{"formula": "I2(a) → 2 I(a) on MoSi₂(112) (tetragonal, Si termination)", "xc": "harmonic transition-state theory on r2SCAN+rVV10//rev-vdW-DF2", "remark": "the same calculation in rev-vdW-DF2 missed its lab check on barriers; the saddle is mainly another motion than the bond's breaking", "base-10 logarithm of the forward reaction rate constant in s⁻¹ at 200 °C": 11.4, "base-10 logarithm of the forward reaction rate constant in s⁻¹ at 300 °C": 11.5, "base-10 logarithm of the forward reaction rate constant in s⁻¹ at 400 °C": 11.6, "log10 kb (s⁻¹ per site, unit coverages) at 300 °C": -6.9, "log10 of the reactive sticking coefficient at 300 °C": 0.0}
{"formula": "the gas-phase dissociation AlF2I → AlFI + F", "xc": "ωB97M-V//ωB97X-D3(BJ)", "remark": "not checked against measurements", "0 K bond dissociation energy [eV]": 6.55}
{"formula": "rhombohedral IGZO (ZnInGaO₄)", "sg": "#160", "case": "B-for-Zn substitution, ordered cell, q = +1, no phonon-electron scattering, n_def = 1e20 cm⁻³, isotropic average", "xc": "PBEsol (partly with r2SCAN force constants) + T-matrix and Boltzmann transport", "remark": "the same calculation in r2SCAN missed its lab check on dopants that give free carriers; the defect's scattering is probably a little low; the real, disordered material conducts heat much less well; probably a little high, from the phonon mesh", "decrease in the lattice contribution to the thermal conductivity at 300 K [%]": 20, "extra thermal resistivity at T = 300 K [m K/kW]": 11}
{"formula": "gas-phase reaction Ni(CO)3(PMe3) → Ni(CO)3 + PMe3", "xc": "ωB97M-V//PBE0-D3(BJ)", "remark": "this method missed its lab check; unsure, as CCSD(T) disagrees", "reaction enthalpy for bond cleavage at 298 K [kJ/mol]": 125.1, "Gibbs free energy of reaction at 298 K and 1 bar [kJ/mol]": 76, "Gibbs free energy of reaction at 500 K and 1 bar [kJ/mol]": 40, "Gibbs free energy of reaction at 700 K and 1 bar [kJ/mol]": 4}
{"formula": "B atom transfer from adsorbed BBB to the Al-terminated θ-CuAl₂(001) surface, leaving B2*", "xc": "harmonic transition-state theory on optB88-vdW//rev-vdW-DF2", "remark": "the same calculation in rev-vdW-DF2 missed its lab check on barriers; the saddle has no imaginary mode on a rigid slab", "base-10 logarithm of the forward reaction rate constant in s⁻¹ at 200 °C": 5.7, "base-10 logarithm of the forward reaction rate constant in s⁻¹ at 300 °C": 7.0, "base-10 logarithm of the forward reaction rate constant in s⁻¹ at 400 °C": 7.9, "log10 kb (s⁻¹ per site, unit coverages) at 300 °C": 8.2}
{"formula": "F at the Σ5 (310)[001] symmetric tilt grain boundary in fcc Ir", "case": "1.07 solute atoms per nm²", "xc": "RPBE", "remark": "the same calculation in r2SCAN missed its lab check", "strongest-binding-site segregation energy, relative to the most stable site in bulk Ir (negative if bound) [eV]": -1.65}
{"formula": "amorphous oxide of In and Zn in the atomic ratio 1:3", "case": "H on metal at an O vacancy holding one H (charge -1; with two electrons trapped on metals)", "xc": "HSE06 on r2SCAN geometries", "remark": "such values missed their lab check, which had only other elements; a learned potential made the glass; most sites may ionize in a larger cell; some sites include a lasting rearrangement of the glass; most sites are probably less stable than at charge +1", "mean magnitude of the ²H quadrupolar coupling constant C_Q over 9 sites [MHz]": 0.067, "minimum magnitude of the ²H quadrupolar coupling constant C_Q over 9 sites [MHz]": 0.043, "largest absolute ²H quadrupole coupling constant C_Q among 9 sites [MHz]": 0.084, "variability (1 SD) in the magnitude of the ²H QCC (C_Q) across 9 sites [MHz]": 0.013, "size of the quadrupole coupling C_Q of ²H (mean over the 4 sites where it's bonded to 1 In and 1 Zn) [MHz]": 0.072, "size of the quadrupole coupling C_Q of ²H (mean over the 4 sites where it's bonded to 2 Zn) [MHz]": 0.064}
{"formula": "amorphous silicon oxycarbide with 9% C and no H (modelled as Si42C10O64)", "case": "reaction Si-C + H2O → Si-OH + H-C of one molecule with one Si-C bond, at one 1.89 Å bond picked as typical, with the attacked Si bonded to 3 O and 1 C, and the leaving C to 4 Si at angles of 107°, 114° and 117° to the bond", "xc": "transition-state theory on r2SCAN+rVV10", "remark": "not checked against measurements; the glass is a bond-switching model; no tunnelling or back reaction", "decadic logarithm of the kinetic prefactor in s⁻¹ with the zero-point vibrational term at 25 °C": 14.4, "decadic logarithm of the rate coefficient in s⁻¹ for a molecule in the site neighbouring the bond at 400 °C": -6.0, "log₁₀ of the pseudo-first-order rate constant per bond in s⁻¹, in equilibrium with gas at 1 bar and 400 °C": -12.9, "decadic logarithm of the kinetic prefactor in s⁻¹ with the zero-point vibrational term at 400 °C": 13.2, "decadic logarithm of the rate coefficient in s⁻¹ for a molecule in the site neighbouring the bond at 900 °C": 1.8, "log₁₀ of the pseudo-first-order rate constant per bond in s⁻¹, in equilibrium with gas at 1 bar and 900 °C": -5.3}
{"formula": "gaseous chlorodiethylaluminium (AlEt2Cl)", "case": "Cl atom (bonded to Al), free molecule", "xc": "r2SCAN ΔSCF on r2SCAN+rVV10 geometries", "remark": "its lab check passed, but lacked some of these elements", "Cl 2p3/2 binding energy (referenced to the vacuum level, calibrated to one measured line) [eV]": 205.26, "Cl 2p3/2 core-level shift (CLS) from the line of Cl bound to H in gas-phase HCl [eV]": -2.13, "ΔBE_initial(Cl 2p3/2) vs. Cl bonded to H in HCl(g) [eV]": -1.01, "final-state relaxation contribution to the Cl 2p3/2 chemical shift from chlorine bonded to hydrogen in the free HCl molecule [eV]": -1.12}
{"formula": "aqueous conversion of [Ba(C6H5O7)(H2O)5]⁻ (distorted dodecahedral, singlet, ligand bound by 1 alcohol OH and 2 carboxyl O, protonated at coordinated alcohol O) to [Ba(C6H5O7)(H2O)6]⁻ (capped square antiprismatic, singlet, ligand bound by 1 alcohol OH and 2 carboxyl O, protonated at coordinated alcohol O)", "case": "balanced by liquid water; ligand, in any protonation state: citrate", "xc": "PBE0-D3(BJ)/SMD//B3LYP-D4 with no outer waters", "remark": "not checked against measurements", "change in standard Gibbs free energy at 25 °C [kJ/mol]": 18.4}
{"formula": "gaseous AuCl(PH3)", "case": "name: chloro(phosphine)gold", "xc": "PBE0-D3(BJ)//ωB97X-D3(BJ)", "remark": "not checked against measurements", "vertical ionisation energy (VIE) [eV]": 9.49, "adiabatic ionization energy (AIE) [eV]": 9.40, "vertical first electron affinity [eV]": 0.36}
{"formula": "CuAu-I ordered InGaAs₂", "case": "diffusion of interstitial Ge, an ordered alloy, path: the lowest for long-range travel within one plane, charge +2", "xc": "HSE06", "remark": "a rival form or path lies close; not checked against measurements", "pressure derivative of the migration barrier, dE_m/dP [Å^3]": 3.0, "slope of migration energy vs. tensile biaxial strain in the (001) plane [meV/%]": -47, "minimum strain derivative of the migration barrier over orientations, for tensile strain under uniaxial stress along [100] of the tetragonal cell [meV/%]": -87, "largest (most positive) strain coefficient of the migration barrier over all orientations, uniaxial tension along tetragonal [100] [meV/%]": 40}
{"formula": "amorphous In-Zn oxide (In:Zn = 1:2)", "case": "O atom (bonded to 2 In and 2 Zn; 3.41 Å from the defect) at interstitial H (charge +1; as a hydroxyl; nearest metals Zn at 2.5 Å, In at 2.5 Å, In at 2.7 Å, In at 2.7 Å and In at 2.8 Å)", "xc": "r2SCAN", "remark": "such values missed their lab check; a learned potential made the glass", "¹⁷O NMR quadrupolar coupling parameter C_Q [MHz]": -1.91, "EFG tensor asymmetry": 0.34}
{"formula": "BH₃ adsorption complex on OH-covered amorphous Al₂O₃, with 7.2 OH groups/nm²", "case": "adsorbed without dissociation, 0.90/nm²", "xc": "ωB97M-V//r2SCAN+rVV10", "remark": "not checked against measurements; one small patch, and a learned potential made the glass; counts from the monomer, though the vapour can be largely dimers; the surface is metastable, as it has a lower form; a bond of the surface opens", "adsorption energy, defined as E(adsorbate/surface) − E(surface) − E(free adsorbate) [eV]": -1.70}
{"formula": "amorphous phase of In-Ga-Zn-O with 3:2:1 cation stoichiometry", "case": "O atom (bonded to 2 In and 1 Ga at 1.83 to 2.31 Å), pristine, quenched model 2", "xc": "r2SCAN with semicore states", "remark": "such values missed their lab check; a learned potential made the glass", "¹⁷O NMR quadrupolar coupling parameter C_Q [MHz]": 4.46}
{"formula": "polar orthorhombic (Pca21) HfO₂ with Sm on 6.25% of the cation sites and compensating vacancies on 1.56% of the O sites", "case": "stress-free, single Hf₃₀Sm₂O₆₃ special quasirandom structure, lowest-barrier path found without constraints for polarization reversal in 32 formula units", "xc": "HSE06 on r2SCAN+rVV10 geometries", "remark": "not checked against measurements", "switching barrier Eb [meV per formula unit]": 59.5}
{"formula": "amorphous oxide of In and Zn in the atomic ratio 2:1", "case": "Zn atom (neighbours O at 2.04, 2.04, 2.07 and 2.20 Å; H at 1.72 Å; nearest metal Zn at 2.86 Å; 1.72 Å from the defect) at an O vacancy holding two H (charge +2; as one H on metal and a hydroxyl; the missing O was bonded to 2 In and 2 Zn; nearest metals In at 2.0 Å, Zn at 2.1 Å, In at 2.7 Å, Zn at 3.3 Å and Zn at 3.4 Å)", "xc": "r2SCAN ΔSCF", "remark": "not checked against measurements; a learned potential made the glass; without the cell's charged background, about 0.2 eV higher per unit of positive charge", "Zn 2p core-level binding energy shift relative to the Zn average in the defect-free film [eV]": 0.00}
{"formula": "the aqueous cleavage of the Si-Si bond of Si(SiH3)F2-SiH3 (a cluster model of silicon) by water (helped by HF)", "case": "3 further explicit waters, etchant at 1 mol/L, associative path", "xc": "ωB97M-V/SMD//B3LYP-D4", "remark": "this method missed its lab check", "ΔE_elec of the product complex vs. separated reactants [kJ/mol]": -142.7}
{"formula": "full-Heusler Ni₂HfSn", "case": "r2SCAN-relaxed structure", "xc": "r2SCAN + Boltzmann transport with a constant relaxation time", "remark": "this method missed its lab check on Hall coefficients for a constant mean free path", "ordinary RH (295 K, B → 0) [×10⁻¹⁰ m³/C]": 1.96}
{"formula": "O at an interstitial site in amorphous In-Ga-Zn oxide (In:Ga:Zn = 2:1:2 at. ratio)", "case": "charge -1, with O bonded to Zn at 1.89 Å, Zn at 1.92 Å, Zn at 2.00 Å, In at 2.43 Å", "xc": "r2SCAN", "remark": "a learned potential made the glass; a lower form of another sort isn't counted; the holes would rather be in the valence band", "Bader charge on that O atom [e]": -1.15}
{"formula": "clean Si(001)-2×1, with one P atom just under the site", "case": "reaction PH3(g) → PH2* + H* (dissociative adsorption) at the two atoms of one dimer (bare Si and bare Si), 2.36 nm² cell", "xc": "transition-state theory on rev-vdW-DF2//r2SCAN+rVV10", "remark": "r2SCAN+rVV10 missed its lab check on barriers; the adsorbed state is at another site", "lg(k/s⁻¹), adsorbed state → TS, at 400 °C": 7.4, "lg(k/s⁻¹), adsorbed state → TS, at 600 °C": 8.4, "lg(k/s⁻¹), adsorbed state → TS, at 800 °C": 9.1, "lg(k/s⁻¹), adsorbed state → TS, at 1000 °C": 9.6}
{"formula": "Si nitride Si-N bond cleavage by OH⁻ (Si(OH)₃-N(SiH₃)₂ cluster, aqueous phase)", "case": "3 additional explicit water molecules, 1 M etchant, associative pathway, not the lowest path found", "xc": "LC-ωPBE-D3(BJ)/SMD//B3LYP-D4", "remark": "this method missed its lab check; ωB97M-V's Si-N barriers are far below those from measured etch rates", "Gibbs energy of activation at 25 °C taken as the largest increase from the reactants or any preceding minimum [kJ/mol]": 83.6}
{"formula": "single molybdenum adatom on the clean (100) surface of silicon with a p(2×2) buckled-dimer reconstruction", "xc": "transition-state theory on HSE06//r2SCAN+rVV10 with r2SCAN+rVV10's prefactor", "remark": "the same calculation in r2SCAN+rVV10 missed its lab check on barriers; it lies within the top layers, so is no ordinary adatom; probably depends on the cell's size; assumes that the spin changes freely along the path", "single-path hopping rate in the most favorable direction at 25 °C [s⁻¹]": 0.00024, "single-path hopping rate in the most favorable direction at 100 °C [s⁻¹]": 0.60, "single-path hopping rate in the most favorable direction at 250 °C [s⁻¹]": 4500, "single-path hopping rate in the most favorable direction at 400 °C [s⁻¹]": 630000}
{"formula": "N on O's site with added H near the interface of amorphous HfO2 on amorphous InGaZn4O7", "case": "0.5 Å into the amorphous InGaZn4O7 from interface 1", "xc": "HSE06", "remark": "one site in one model; the passivant doesn't stay bonded at the defect; its depth differs with its charge", "total spin magnetisation in charge state +4 [μ_B]": 0.00}